DFT results

harmonic transition-state theory on RPBE//rev-vdW-DF2 run on BH2OC(CH3)(CHC(CH3)(O))(a) → BHOC(CH3)(CHC(CH3)(O))(a) + H(a) on ruthenium(10-15) (remark: a lower, chelated state may have been missed) finished: log10 k_f(200 °C) in s⁻¹ = 13.0, log10 k_f(300 °C) in s⁻¹ = 13.1, log10 k_f(400 °C) in s⁻¹ = 13.1
harmonic transition-state theory on RPBE//rev-vdW-DF2 run on the reaction Cu(hfac)(cod)* → Cu(CF3C(O)CC(CF3)O)(cod)* + H* on Al-terminated θ-CuAl2(001) precovered with 3.8 CH3 per nm², 1.83 nm² cell, cod: 1,5-cyclooctadiene, hfac: hexafluoroacetylacetonate (remark: the surface itself rearranges; a bond is so stretched that an adsorbate may be little more than its pieces; an adsorbed state may be short-lived; it may split as it lands; the search may have missed a lower arrangement of the layer; may be too fast, as any rise to the separated fragments isn't counted) finished: log10 k_f(200 °C) in s⁻¹ = -8.8, log10 k_f(300 °C) in s⁻¹ = -4.8, log10 k_f(400 °C) in s⁻¹ = -2.0
harmonic transition-state theory on rev-vdW-DF2 run on the reaction HCHO* → CH2* + O* on Mo(110) precovered with 2.3 (Cp) per nm², 1.75 nm² cell (remark: this method missed its lab check on clean surfaces' barriers) finished: log10 k_f(200 °C) in s⁻¹ = 8.9, log10 k_f(300 °C) in s⁻¹ = 9.7, log10 k_f(400 °C) in s⁻¹ = 10.2, lg(k_rev/s⁻¹) at 300 °C, site-normalised, unit coverages = -5.5
harmonic transition-state theory on rev-vdW-DF2 run on the reaction Ni(tmeda)Cl2* → NiCl2* + tmeda* on Ni(111), tmeda: tetramethylethylenediamine (remark: this method missed its lab check on barriers; the barrier may be far too high, as the path may not begin at the reactant's lowest pose; it probably has a faster way to split; only an estimate, as no saddle converged) finished: log10 k_f(200 °C) in s⁻¹ = 10.7, log10 k_f(300 °C) in s⁻¹ = 11.2, log10 k_f(400 °C) in s⁻¹ = 11.5, lg(k_rev/s⁻¹) at 300 °C, site-normalised, unit coverages = 7.2, log10 of the reaction probability per gas-surface collision at 300 °C = 0.0
harmonic transition-state theory on RPBE//rev-vdW-DF2 run on the reaction MoF5* + H* → MoF4* + HF* on Si-terminated tetragonal MoSi2(112) precovered with 7.3 H per nm², 1.24 nm² cell (remark: the surface itself rearranges; the layer rearranges into a higher form than its reference, and a lower one may exist; the path may rise further; only an estimate, as no saddle converged; may be too fast, as any rise to the separated fragments isn't counted; further bonds break past the saddle) finished: log10 k_fwd (s⁻¹ per site, unit coverages) at 200 °C = -5.4, log10 k_fwd (s⁻¹ per site, unit coverages) at 300 °C = -2.1, log10 k_fwd (s⁻¹ per site, unit coverages) at 400 °C = 0.3
harmonic transition-state theory on rev-vdW-DF2 run on dissociation of adsorbed SiBr3Cl into adsorbed SiBr3 and adsorbed Cl on the Si-terminated (021) surface of ZrSi2 (c < a < b setting) (remark: this method missed its lab check on barriers; DFT didn't follow the whole path) finished: log10 k_f(200 °C) in s⁻¹ = 10.3, log10 k_f(300 °C) in s⁻¹ = 10.7, log10 k_f(400 °C) in s⁻¹ = 10.9, lg(k_rev/s⁻¹) at 300 °C, site-normalised, unit coverages = -4.6, log10 of the reaction probability per gas-surface collision at 300 °C = -2.5
harmonic transition-state theory on RPBE//rev-vdW-DF2 run on elementary step CoH(PF3)4(ads) + H(ads) → Co(PF3)4(ads) + H2(ads) on Si-terminated CoSi2(111) at a precoverage of 8.1 H nm⁻², slab cell with a surface area of 1.49 nm² (remark: the layer has a lower arrangement that the search missed; may be too fast, as any rise to the separated fragments isn't counted; further bonds break past the saddle) finished: log10 k_fwd (s⁻¹ per site, unit coverages) at 200 °C = 3.1, log10 k_fwd (s⁻¹ per site, unit coverages) at 300 °C = 4.9, log10 k_fwd (s⁻¹ per site, unit coverages) at 400 °C = 6.3
harmonic transition-state theory on RPBE//rev-vdW-DF2 run on the reaction CH3OH* → CH3* + OH* on Rh(211) precovered with 9.4 CO per nm², 1.07 nm² cell (remark: the reactant is unbound in this method, so this means little) finished: log10 k_f(200 °C) in s⁻¹ = -11.0, log10 k_f(300 °C) in s⁻¹ = -6.9, log10 k_f(400 °C) in s⁻¹ = -4.0
harmonic transition-state theory on RPBE//rev-vdW-DF2 run on the reaction Ru(tmm)(CO)3* → Ru(CH2C(CH)CH2)(CO)3* + H* on Al-terminated RuAl(100) precovered with 3.1 CH3CH(CH2)CH3 per nm², 1.61 nm² cell, tmm: trimethylenemethane (remark: may be too fast, as any rise to the separated fragments isn't counted; the reactant is unbound in this method, so this means little) finished: log10 k_f(200 °C) in s⁻¹ = -3.1, log10 k_f(300 °C) in s⁻¹ = -0.4, log10 k_f(400 °C) in s⁻¹ = 1.5
harmonic transition-state theory on r²SCAN+rVV10//rev-vdW-DF2 run on dissociation of adsorbed SiH3CH3 into SiH2CH3* and H* on Si-terminated WSi2(112) (tetragonal phase) bearing 4.8 CH3 per nm², slab cell with a surface area of 1.24 nm² (remark: the same calculation in rev-vdW-DF2 missed its lab check on clean surfaces' barriers; the surface itself rearranges; the layer rearranges into a higher form than its reference, and a lower one may exist; the barrier may be too low, as DFT didn't follow the whole path; DFT didn't follow the whole path) finished: log10 k_f(200 °C) in s⁻¹ = 3.8, log10 k_f(300 °C) in s⁻¹ = 5.1, log10 k_f(400 °C) in s⁻¹ = 6.0, lg(k_rev/s⁻¹) at 300 °C, site-normalised, unit coverages = 3.1, log10(reaction probability per collision from the gas) at 300 °C, site blocking by the layer ignored = -8.2
harmonic transition-state theory on rev-vdW-DF2 run on reaction Ni(tmeda)Cl2* → NiCl2* + tmeda* on Ni/Si-terminated NiSi(111) precovered with 5.2 Cl per nm², 1.54 nm² cell, tmeda: tetramethylethylenediamine (remark: this method missed its lab check on clean surfaces' barriers; the layer rearranges into a higher form than its reference, and a lower one may exist; the search may have missed a lower arrangement of the layer; the path may rise further; only an estimate, as no saddle converged; may be too fast, as any rise to the separated fragments isn't counted) finished: log10 k_f(200 °C) in s⁻¹ = 10.5, log10 k_f(300 °C) in s⁻¹ = 10.8, log10 k_f(400 °C) in s⁻¹ = 10.9
harmonic transition-state theory on optB88-vdW//rev-vdW-DF2 run on Al(CH3)3* → Al(CH3)2* + CH3* on CH2CHCH2-precovered (3.0 nm⁻²) Al/Rh-terminated RhAl(110), slab cell with a surface area of 1.01 nm² (remark: the same calculation in rev-vdW-DF2 missed its lab check on clean surfaces' barriers; the barrier may be too high, as the path starts above the reactants' lowest state; the saddle has no imaginary mode on a rigid slab; the layer rearranges into a higher form than its reference, and a lower one may exist) finished: log10 k_f(200 °C) in s⁻¹ = 6.1, log10 k_f(300 °C) in s⁻¹ = 7.3, log10 k_f(400 °C) in s⁻¹ = 8.2, lg(k_rev/s⁻¹) at 300 °C, site-normalised, unit coverages = 1.4, log10(reaction probability per collision from the gas) at 300 °C, site blocking by the layer ignored = -2.6
harmonic transition-state theory on rev-vdW-DF2 run on reaction TiCp2* → Ti(cyclo[CCHCHCHCH])(Cp)* + H* on Si/Ti-terminated C54-TiSi2(131) (axes a < b < c) (remark: this method missed its lab check on barriers; an adsorbate's ring lies on the surface, and has nearly left its metal) finished: log10 k_f(200 °C) in s⁻¹ = 4.8, log10 k_f(300 °C) in s⁻¹ = 6.2, log10 k_f(400 °C) in s⁻¹ = 7.2, lg(k_rev/s⁻¹) at 300 °C, site-normalised, unit coverages = 5.4
harmonic transition-state theory on rev-vdW-DF2 run on decomposition of surface-bound SiHC(CH3)(NCH3)2 to surface-bound SiC(CH3)(NCH3)2 and hydrogen adatom on Co(0001) (remark: this method missed its lab check on barriers) finished: log10 k_f(200 °C) in s⁻¹ = 12.8, log10 k_f(300 °C) in s⁻¹ = 12.9, log10 k_f(400 °C) in s⁻¹ = 12.9, lg(k_rev/s⁻¹) at 300 °C, site-normalised, unit coverages = 5.2
harmonic transition-state theory on rev-vdW-DF2 run on step in which adsorbed Ti(CH3)Cl3 and adsorbed SiCl3 react to give adsorbed Ti(CH3)Cl2 and adsorbed SiCl4 on Si/Ti-terminated Ti5Si3(0001) (remark: this method missed its lab check on barriers; the program warned about an electronic state; the path may rise further; only an estimate, as no saddle converged) finished: log10 k_fwd (s⁻¹ per site, unit coverages) at 200 °C = -23.8, log10 k_fwd (s⁻¹ per site, unit coverages) at 300 °C = -17.0, log10 k_fwd (s⁻¹ per site, unit coverages) at 400 °C = -12.2, lg(k_rev/s⁻¹) at 300 °C, site-normalised, unit coverages = -13.3
harmonic transition-state theory on optB88-vdW//rev-vdW-DF2 run on reaction AlCpI2* → AlI2* + (Cp)* on Al/Ir-terminated IrAl(110) (remark: the same calculation in rev-vdW-DF2 missed its lab check on barriers; an adsorbate's ring lies on the surface, and has nearly left its metal; further bonds break past the saddle) finished: log10 k_f(200 °C) in s⁻¹ = 6.2, log10 k_f(300 °C) in s⁻¹ = 7.5, log10 k_f(400 °C) in s⁻¹ = 8.4
harmonic transition-state theory on optB88-vdW//rev-vdW-DF2 run on CH3CCH_ads → CH3CC_ads + H_ads on aluminum-terminated Ni2Al3(10-11) (remark: the same calculation in rev-vdW-DF2 missed its lab check on barriers) finished: log10 k_f(200 °C) in s⁻¹ = -0.9, log10 k_f(300 °C) in s⁻¹ = 1.7, log10 k_f(400 °C) in s⁻¹ = 3.4, lg(k_rev/s⁻¹) at 300 °C, site-normalised, unit coverages = 4.1, log10 of the reaction probability per gas-surface collision at 300 °C = 0.0
harmonic transition-state theory on RPBE//rev-vdW-DF2 run on reaction Sc(N(CH3)2)3* → Sc(CH3NCH2)(N(CH3)2)2* + H* on Sc/Si-terminated ScSi(010) (axes c < a < b) (remark: the barrier may be too low, as DFT didn't follow the whole path) finished: log10 k_f(200 °C) in s⁻¹ = 4.7, log10 k_f(300 °C) in s⁻¹ = 6.1, log10 k_f(400 °C) in s⁻¹ = 7.0, lg(k_rev/s⁻¹) at 300 °C, site-normalised, unit coverages = 0.9, log10 of the reaction probability per gas-surface collision at 300 °C = 0.0
harmonic transition-state theory on rev-vdW-DF2 run on SiH3N(CH3)2* dissociation to N(CH3)2* and SiH3* on the Si-terminated TaSi2(10-12) surface at a precoverage of 7.9 Br nm⁻², slab cell with a surface area of 1.53 nm² (remark: this method missed its lab check on clean surfaces' barriers; the surface itself rearranges; an adsorbed state may be short-lived; it may split as it lands; the layer has a lower arrangement that the search missed; the saddle has no imaginary mode on a rigid slab; the layer rearranges into a higher form than its reference, and a lower one may exist; may include a further rebuilding of the surface; a lower path, on which other bonds change too, may exist; may be too fast, as any rise to the separated fragments isn't counted) finished: log10 k_f(200 °C) in s⁻¹ = -27.9, log10 k_f(300 °C) in s⁻¹ = -21.4, log10 k_f(400 °C) in s⁻¹ = -16.9
harmonic transition-state theory on rev-vdW-DF2 run on the reaction Al(CH3)2Cl* → Al(CH3)Cl* + CH3* on Al/Ni-terminated NiAl(110) precovered with 8.5 CO per nm², 0.94 nm² cell (remark: this method missed its lab check on clean surfaces' barriers; the barrier may be too high, as the path starts above the reactants' lowest state; may be too fast, as any rise to the separated fragments isn't counted) finished: log10 k_f(200 °C) in s⁻¹ = 4.4, log10 k_f(300 °C) in s⁻¹ = 5.8, log10 k_f(400 °C) in s⁻¹ = 6.7
harmonic transition-state theory on optB88-vdW//rev-vdW-DF2 run on decomposition of surface-bound NH3 to surface-bound NH2 and H on Ir(111) with 2.9 coadsorbed PF3 per nm², slab cell with a surface area of 1.03 nm² (remark: the same calculation in rev-vdW-DF2 missed its lab check on clean surfaces' barriers) finished: log10 k_f(200 °C) in s⁻¹ = 0.1, log10 k_f(300 °C) in s⁻¹ = 2.3, log10 k_f(400 °C) in s⁻¹ = 3.8, lg(k_rev/s⁻¹) at 300 °C, site-normalised, unit coverages = 5.9
harmonic transition-state theory on rev-vdW-DF2 run on reaction Pt(CH3)2(CO)2* → Pt(CH3)2(CO)* + CO* on Si-terminated PtSi(011) (axes b < a < c) precovered with 3.8 N(CH3)2 per nm², slab cell with a surface area of 1.58 nm² (remark: this method missed its lab check on clean surfaces' barriers; may be too fast, as any rise to the separated fragments isn't counted) finished: log10 k_f(200 °C) in s⁻¹ = 8.7, log10 k_f(300 °C) in s⁻¹ = 9.6, log10 k_f(400 °C) in s⁻¹ = 10.2, log10(reaction probability per collision from the gas) at 300 °C, site blocking by the layer ignored = -3.9
harmonic transition-state theory on RPBE//rev-vdW-DF2 run on reaction AlH3(N(CH3)3)* → AlH2(N(CH3)3)* + H* on Al/Co-terminated CoAl(110) precovered with 3.3 PF3 per nm², slab cell with a surface area of 0.91 nm² (remark: may be too fast, as any rise to the separated fragments isn't counted) finished: log10 k_f(200 °C) in s⁻¹ = 13.0, log10 k_f(300 °C) in s⁻¹ = 13.1, log10 k_f(400 °C) in s⁻¹ = 13.1, log10(reaction probability per collision from the gas) at 300 °C, site blocking by the layer ignored = 0.0
harmonic transition-state theory on optB88-vdW//rev-vdW-DF2 run on the reaction Hf(NH2)CpCl3* → Hf(NH2)CpCl2* + Cl* on Hf/N-terminated HfN(100) (remark: the same calculation in rev-vdW-DF2 missed its lab check on barriers) finished: log10 k_f(200 °C) in s⁻¹ = 7.3, log10 k_f(300 °C) in s⁻¹ = 8.2, log10 k_f(400 °C) in s⁻¹ = 8.8, lg(k_rev/s⁻¹) at 300 °C, site-normalised, unit coverages = 2.9